Hf2N2Se (space group P63/mmc) by PBEsol => 50th-percentile optical transition energy 5.337 eV
BiInRb2I6 (space group Fm-3m) by LAK => 50th-percentile optical transition energy 2.499 eV
HfSn4S4Se6 (space group P3m1), +1% biaxial strain in the (0001) plane by rev-vdW-DF2 => 50th-percentile optical transition energy 3.661 eV, E(ε) − E(0) 1.866 meV per atom, average in-plane normal stress (+ tensile, − compressive) 1.226 GPa
BaGe3Te4 (space group Pm) by r2SCAN => 50th-percentile optical transition energy 2.936 eV
Sr2OTe (space group P4/nmm), 8 GPa by G0W0+BSE => 50th-percentile optical transition energy 6.055 eV
Al2In4NAs5 (space group P3m1), 1.5 GPa by TASK (remark: doubtful: so small a gap may close between the k-points) => 50th-percentile optical transition energy 4.884 eV
N (space group Immm), 1.5 GPa by r²SCAN+D3(BJ) => 50th-percentile optical transition energy 11.49 eV
β-MoSi2, -1% uniaxial deformation along [11-20] by PBEsol => 50th-percentile optical transition energy 3.022 eV, E(ε) − E(0) 1.720 meV per atom, axial stress under uniaxial loading (tensile positive) -4.071 GPa
MgAsP (space group C222), under +1.5% shear between [001] and [010] by AK13 => 50th-percentile optical transition energy 5.083 eV
GaZn2AgO4 (space group Fmm2) by r2SCAN => 50th-percentile optical transition energy 6.773 eV
SrAg2SnS3Se (space group P2) by GW (G₀W₀@r²SCAN) => 50th-percentile optical transition energy 6.062 eV
scheelite WCaO4 by Hartree-Fock => 50th-percentile optical transition energy 18.97 eV
Ti2Cl3Br3 (space group Amm2), -1.5% biaxial strain in the (010) plane by r²SCAN+D3(BJ) => 50th-percentile optical transition energy 3.264 eV, E(ε) − E(0) 2.769 meV per atom, average in-plane normal stress (+ tensile, − compressive) -0.972 GPa
LiCa2AgCl6 (space group R3), at 1.5 GPa by N12 => 50th-percentile optical transition energy 9.168 eV
Cu2B2S3Se (space group Pc), -1.5% uniaxial strain along [100] by PBEsol => 50th-percentile optical transition energy 4.959 eV, E(ε) − E(0) 1.750 meV per atom, axial stress under uniaxial loading (tensile positive) -2.462 GPa
Cs3AlF6 (space group I4/mmm) by r2SCAN => 50th-percentile optical transition energy 14.31 eV
SrCsBr3 (space group P4/mbm) by r2SCAN => 50th-percentile optical transition energy 9.242 eV
YAgF4 (space group P4/mmm) by PBEsol => 50th-percentile optical transition energy 11.06 eV
Li6PO5I (space group F-43m) by HSE06+BSE => 50th-percentile optical transition energy 8.858 eV
Ag2MgF8 (space group I422), lattice fixed to that of MgCu2F8 by r2SCAN => 50th-percentile optical transition energy 4.268 eV
KNbO3 (space group Pm-3m), +3% uniaxial strain along [001] by r2SCAN => 50th-percentile optical transition energy 5.327 eV, E(ε) − E(0) 12.46 meV per atom, axial stress under uniaxial loading (tensile positive) 10.30 GPa
Na2Se5 (space group C2/m) by G0W0+BSE => 50th-percentile optical transition energy 3.405 eV
CS2 (space group Cmce), at 2 GPa by mBJ => 50th-percentile optical transition energy 4.596 eV
MgPb4SeTe4 (space group I4/mmm) by r2SCAN => 50th-percentile optical transition energy 2.541 eV